Computed values

Task: estimate the DFT (LDA) result for tetragonal CsFI in I4/mmm, #139.
Answer: cell volume per atom 30.9 Å3/atom

Q: What does PET-OMat-S (machine-learned potential) give for BaCaAg2As2 in P-3m1 (-0.75% uniaxial strain along [11-20])?
A: The cell volume per atom is 25.4 Å3/atom.